Calculated properties

Compound	Space group	Case	Functional	Remark	Defect formation enthalpy ΔHf [eV]
Mg2Th	Fd-3m	neutral Mg-on-Th antisite, 24-atom cell, Mg-rich	PET-OMat-S (machine-learned potential)	-	0.43
TiSn₃S₆Se₂	#156	neutral interstitial Li (Liᵢ), 36-atom cell, μi = μi(pure element)	LDA	doubtful: it includes the strain energy of another functional's geometry	-2.25
Ti2V2GeSi	P4mm	neutral Ge vacancy, 24-atom cell, from the pure elements	r2SCAN+rVV10	doubtful: it includes the strain energy of another functional's geometry	4.22
Ba6Au2Al	Fmmm	neutral Ba vacancy (9-fold site), 27-atom cell, from the pure elements	r²SCAN	-	1.03
NaTlO₂	#194	neutral Na-site vacancy (V_Na), 32-atom cell, μi = μi(pure element)	PBEsol	-	3.85
Ga4Al2P3Sb3	Pm	neutral Sb vacancy (next to 1 Al and 3 Ga), 24-atom cell, from the pure elements	r2SCAN+D3(BJ)-ATM	doubtful	2.94
RbLaSiC4N8	I-4	neutral C vacancy, 30-atom cell, from the pure elements	AM05	doubtful: it includes the strain energy of another functional's geometry	2.36
Hf2Pt9Ga	P4/mmm	neutral Pt vacancy (site 1 of 4), 24-atom cell, from the pure elements	PBEsol	-	1.55
NbNi4Al5	P4/mmm	neutral Al vacancy (site 3 of 3), 40-atom cell, from the pure elements	BEEF-vdW	doubtful: it includes the strain energy of another functional's geometry	2.42
Hf₂SnSe₆	-	neutral Se on the Sn site (Se_Sn) in a sheet, 36-atom cell, μi = μi(pure element)	PBEsol	-	1.26
Ca2Ir3PdGe4	P-4m2	neutral Ge interstitial, 30-atom cell, from the pure elements	r2SCAN+SOC	doubtful: it includes the strain energy of another functional's geometry	2.19
ordered Sn₀.₁Si₀.₉	#82	neutral Si-site vacancy (V_Si) (site 2 of 3), 30-site supercell, μ_Sn at the Sn-rich limit	MACE-MPA-0 (machine-learned potential)	-	2.16